formula, case, theory, remark, shortest distance from the molecule's C to the surface's Ti [Å], height of the precursor's Ru above the undisturbed layer's top heavy atom [Å], net Bader charge of the adsorbed molecule [e]
bare TiN(100), "(2,4-dimethylpentadienyl)(ethylcyclopentadienyl)ruthenium adsorbed on a full inhibitor layer of trimethoxy(propyl)silane (bound by Si(nPr)(OMe)3 → SiC5H13O2* + CH3O*; 1.7 per nm²), less one molecule per cell,, 1.78 nm² cell", r2SCAN+rVV10, its electronic state is in doubt, 2.92, 0.3, -0.06